Computed values

Calculations on As3 Ga4 In1 P2 (R3m, no. 160) (at 2 GPa) with DD-r2SCANH yield a calculated min. direct gap of 1.644 eV.
Calculations on In4 N1 P2 Sb1 (P-4m2, no. 115) with TM yield an E_f of 0.05 eV/atom.